Computed values

Q: What does PBEsol ΔSCF on r2SCAN geometries give for a N vacancy (V_N) in beta-Si3N4 (charge -1, on the N site with 3 Si at 1.73 to 1.74 Å, atom: N with 3 Si at 1.68 to 1.73 Å, 3.1 Å from the defect) (remark: such values missed their lab check)?
A: The N 1s BE shift referenced to the same crystallographic site in the pristine host is -1.03 eV and the N 1s XPS chemical shift vs. the mean of all nitrogen sites in the defect-free crystal is -0.94 eV.

Q: What does r2SCAN ΔSCF on r2SCAN+rVV10 geometries give for an N atom (in a molecule with no bond to the surface; bonded to 2 C) of intact adsorbed 1,2,4-triazole on amorphous SiO2 with 4.1 Si-CH3 per nm² (coverage 0.69 per nm²) (remark: not checked against measurements; one small patch, and a learned potential made the glass)?
A: The core-level N 1s binding-energy shift (relative to N bonded to 2 C in gaseous triazole) is -1.58 eV, the initial-state part of the N 1s shift (relative to N bonded to 2 C in gaseous triazole) is -0.42 eV and the final-state (screening) part of the N 1s shift (relative to N bonded to 2 C in gaseous triazole) is -1.16 eV.

Q: What does HSE06 ΔSCF on r2SCAN+rVV10 geometries give for an N atom (in C6H18HfN3; bonded to 2 C and Hf; one of 2 alike) of the adsorbed product of the step O-H* + Hf(NMe2)4 → O-Hf(NMe2)3* + HNMe2 on hydroxylated (001) surface of monoclinic HfO2 with 7.6 bridging OH groups per nm² (coverage 0.95 per nm²) (remark: not checked against measurements; the product may have lower forms)?
A: The N 1s binding energy minus that of N bonded to 2 C and one Hf in Hf(NMe2)4 gas is -0.53 eV.

Task: estimate the r2SCAN ΔSCF on r2SCAN+rVV10 geometries result for an N atom (bonded to 2 C and Hf; one of 2 alike) of intact adsorbed HfCp(NMe2)3 on Ru(0001)-(2×2) with 0.25 ML of O in hcp sites (coverage 0.99 per nm²) (remark: not checked against measurements; the hole is probably overscreened in this small cell).
Answer: N 1s core-level shift (CLS) referenced to N with 2 C and one Hf as bonded neighbors in the free CpHf(NMe2)3 molecule, corrected by adding the work function of the adsorbate-free surface 0.21 eV and final-state (screening) part of the N 1s shift (relative to N bonded to 2 C and Hf in gaseous HfCp(NMe2)3, after adding the adsorbate-free surface's work function) -1.50 eV